Calculated properties

compound; system; method; electron affinity χ [eV]
KNa₂VO₄; (100) film, ≈14-Å-thick layer with the outermost O substituted by Se, indices in the ordered crystal's lattice basis; DFT (LDA); 4.71